When the point defect Co$_\text{Sc}$ in L12 ScAl$_{3}$ [#221] is calculated with r2SCAN meta-GGA (remark: not checked against measurements), the highest slope of formation energy vs. tensile strain among defect orientations, uniaxial stress along [100] is 49 meV/%.